Computed values

1. Mo5Hf5Ge6 [P321, no. 150], neutral vacant Hf site (15-fold site), 32-atom cell, from the pure elements: GGA-PBEsol formation energy 2.71 eV
2. RbLiZnO2 [C2/m], (110) surface, 12.7 Å film: PBEsol+U (remark: doubtful: it includes the strain energy of another functional's geometry) γ_surf 0.87 J/m²
3. Al2CoFeMn2 [P4mm, no. 99]: GGA-PBEsol compression modulus 192 GPa
4. Ba2La2CoTe2O12 [R-3], neutral O vacancy (next to 1 Co and 1 Te), 38-atom cell: r²SCAN M_tot per cell 6 μ_B, maximum site-projected spin moment 2.627 μ_B
5. Ni2ZrGe3 [I4/mmm, no. 139], Si incorporated on the Ge sublattice (7-fold site), 1 in 12: GGA-PBEsol energy of substitution -0.34 eV
6. Bi8Te3 [R-3m, no. 166]: rVV10 elastic stiffness coefficient c33 41.01 GPa, elastic stiffness coefficient c44 23.79 GPa, Poisson's ratio from the Hill-averaged bulk and shear moduli 0.275
7. SnTiLaO6 [I-4, no. 82]: GGA-PBEsol average volume per atom 13.4 Å3/atom
8. PdMoTi2 [Fm-3m, no. 225], (1 1 0) slab, 8.8 Å film: GGA-PBEsol WF 4.57 eV
9. GaIn3Se2S2 [P3m1, no. 156], Zn incorporated on the In sublattice (site 4 of 6), 1 in 18: r²SCAN+D3(BJ) (remark: doubtful: the moment doesn't fit the electron count, so bands are partly filled on this k-mesh) calculated largest energy gap near the Fermi level 0.635 eV, calculated energy of the lowest unoccupied state relative to the highest occupied state 0.000 eV
10. CuEuSb [P63/mmc, no. 194], neutral Sb-on-Cu antisite defect, 24-atom cell, from the pure elements: MACE-MPA-0 (machine-learned potential) formation energy 1.03 eV
11. Sr2Ru3O8 [C2/m]: r²SCAN unit-cell edge length a 11.68 angstrom, unit-cell edge length b 6.354 angstrom, c lattice constant 5.162 angstrom
12. Al4CuNi2 [R-3m, no. 166], (11-20) slab, 4.1 Å film: MACE-MPA-0 (machine-learned potential) γ_surf 1.40 J/m²
13. NpO2F2 [R-3m, no. 166], 2D sheet, 3 layers: rVV10+SOC IP 7.50 eV
14. Ag4CuIn [P3m1], (11-20) surface, 8.8 Å film: r²SCAN+D4 calculated bandgap energy 0.00 eV
15. Y5ScAsS5 [P1]: r²SCAN polycrystalline transverse sound velocity 3.320 km s⁻¹, Debye temperature ΘD from the average sound velocity 397.7 K
16. GaIn3P2Sb2 [R3m, no. 160], (11-20) slab, 10.8 Å film: HSE calculated bandgap energy 1.33 eV
17. Al3Pd2Sc3Si [P-62m, no. 189]: r²SCAN unit-cell edge length a 7.101 angstrom, c lattice constant 3.613 angstrom, crystal density 4.807 g cm⁻³, average nearest-neighbor distance 2.680 angstrom, shortest nearest-neighbor distance 2.593 angstrom
18. MnV2Ti [Immm, no. 71], (0 1 0) slab, 12.4 Å film: GGA-PBEsol electronic DOS in a window of about ±0.2 eV centered on the Fermi energy 1.135 states/eV per atom
19. Zn5Ir6Ge [Cmmm, no. 65]: r²SCAN+SOC electronic DOS in a window of about ±0.4 eV centered on the Fermi energy 0.461 states/eV per atom
20. Pt5Rh2Mo2 [C2/m, no. 12], (1 0 0) slab, 4.1 Å film: r²SCAN calculated bandgap energy 0.00 eV
21. Co9Fe2Mn [P4/mmm, no. 123], Ni incorporated on the Fe sublattice, 25% Ni: r²SCAN-L electronic DOS in a window of about ±0.4 eV centered on the Fermi energy 0.944 states/eV per atom, spin polarisation of the electronic states near the Fermi level -63.11 %, M_tot per cell 45.96 μ_B, maximum site-projected spin moment 3.360 μ_B
22. Mg5Ni [P4/mmm], (110) surface, 4.4 Å film: optB88-vdW electronic DOS in a window of about ±0.2 eV centered on the Fermi energy 0.524 states/eV per atom
23. Sn2HfF8, neutral Sn vacancy in a sheet, 33-atom cell: vdW-DF-C09 IP 7.31 eV
24. InY3La12 [P4/mmm, no. 123], neutral vacant La site (site 1 of 5), 32-atom cell: HSE (remark: doubtful: the cells may differ in a second way, such as a distortion that only some of them made, so their differences needn't come from the stated change) electronic DOS in a window of about ±0.4 eV centered on the Fermi energy 1.042 states/eV per atom